HSE06 predicts that Mn on the Nb site (Mn_Nb) in rhombohedral FeNb₃Zr₂ (R-3m) (1/12 substitution) (remark: doubtful: it relaxed to a cell whose proportions differ from the given one's by over 8%) has an electronic density of states near the Fermi level (within about 0.4 eV) of 0.763 states/eV per atom, a spin polarisation in the vicinity of the Fermi level of 11.92 %, a net spin magnetisation per cell of 4.442 Bohr magnetons and a maximum site-projected spin moment of 3.740 Bohr magnetons.
TM gives the (10-10) face of trigonal Zn₅MgSe₄Te₂ (P31m) (film thickness 18.5 Å) an E_vac − E_CBM of 3.70 eV.
PBEsol predicts that InAu2Sb (Pmma) has an electronic density of states near the Fermi level (within about 0.4 eV) of 0.373 states/eV per atom.
r2SCAN+SOC gives Ir on the Pt site (Ir_Pt) in FeSi-type AlPt (1/16 substitution) an electronic density of states near the Fermi level (within about 0.4 eV) of 0.266 states/eV per atom.
r2SCAN gives Cl on the O site (Cl_O) in tetragonal UOTe (P4/nmm) (1/8 substitution) (remark: doubtful: it includes the strain energy of another functional's geometry) an energy of substitution of 3.25 eV.
r2SCAN+SOC gives Hf on the Zr site (Hf_Zr) in cubic Ru₇Zr₄Si₆ (Im-3m) (1/8 substitution) an energy of substitution of 0.08 eV.
HSE06 predicts that the (110) surface of Ta2Sn (I4/mmm) (10.0 Å film) has an electronic density of states near the Fermi level (within about 0.2 eV) of 0.706 states/eV per atom.
MS-PBEl predicts that YbNi2P2 (I4/mmm) has an electronic density of states near the Fermi level (within about 0.2 eV) of 0.420 states/eV per atom.
r2SCAN-L gives the (11-20) face of hexagonal AlCuZr (P-6m2) (film thickness 8.4 Å) an electronic density of states near the Fermi level (within about 0.4 eV) of 0.860 states/eV per atom.
PBEsol predicts that a neutral interstitial Au atom (Auᵢ) in monoclinic WAs₂ (C2/m) (36-atom host supercell) has an electronic density of states near the Fermi level (within about 0.4 eV) of 0.381 states/eV per atom.
HSE06 gives monoclinic Rh₂YMgSi₂ (C2/m) a calculated electronic band gap of 0.00 eV.
LDA gives a 2D slab of monoclinic Bi₄Sb₂Se₄Te₅ (Cm) (1L nanosheet) (remark: doubtful) an E_vac − E_CBM of 4.74 eV.
PET-OMat-S+D3(BJ) (machine-learned potential) predicts that monoclinic ScNa₂SbS₄ (P2/m) has a θ_D^el of 393.5 K.
PBE0-1/3 gives Nb on the W site (Nb_W) in double perovskite WMnCa₂O₆ (1/4 substitution) (remark: not the ground state; doubtful) a calculated maximum gap around the Fermi energy of 3.479 eV.
r2SCAN gives Co substituting for Mn in VCr2Mn (I4/mmm) (1 in 8) (remark: doubtful: the cells may be in different spin or electronic states, so their differences needn't come from the stated change) an energy of substitution of -5.94 eV.
HSE06 gives a (10-10)-cut slab of GaMo₂C (roughly 8 Å in thickness, outermost Ga sites occupied by Al) a WF of 4.23 eV.